Computed values

* MgFe6As4 (space group P-6m2): PET-OMat-S (machine-learned potential) energy of formation -0.15 eV per atom